Crystal  Symmetry  Case  Theory  Remark  Vacuum work function [eV]
AlNi4  I4/m, No. 87  (001) slab, 3.5 Å slab  r2SCAN+rVV10  -  4.9
TiAl  R-3m  (10-11) surface, 10.0 Å film  r2SCAN  -  4.2
1T-CrTe2  P-3m1  sheet, 2 layers  HSE06  doubtful: this k-mesh is coarse for a metal  5.7
AlIr2ZrCa  I-4m2, No. 119  (100) slab, 8.4 Å slab  HSE06  -  3.5
Au4Mn3  I4/mmm, No. 139  (110) slab, 9.3 Å slab  r2SCAN  not the ground state  4.5
GaZnMn2  Fm-3m, No. 225  (110) slab, 4.1 Å slab  HSE06  -  4.1
Hf6Sb2As  P-62m  (10-10) surface, 12.9 Å film  PBEsol  -  4.0
In6Pd2Rh  P-3m1, No. 164  (0001) slab, 10.8 Å slab  MS1  -  3.9
AlRhIrMg  F-43m, No. 216  (110) slab, 6.4 Å slab  optB88-vdW  -  4.8
WIr2Al8  Immm  (001) surface, 16.5 Å film  TM  -  4.8
ZnTi4GeC2  P-6m2, No. 187  (11-20) slab, 7.6 Å slab  LDA  -  3.5
In3CuRh2La3  P-62m, No. 189  (10-10) slab, 13.0 Å slab  vdW-DF2  -  3.2